Compound & Case & Method & Remark & Relative energy ΔE (reference: AbC AcB stacking) [meV per unit cell] & vdW gap d_vdW (atomic plane to atomic plane) [Å] \\
\hline
an antiparallel bilayer of CdI2-type ZnCl2 midway between AbC AcB and AbC BaC stacking & sites lettered from the bottom, anions in capitals & r2SCAN+rVV10 & not checked against measurements & 9.95 & 3.183 \\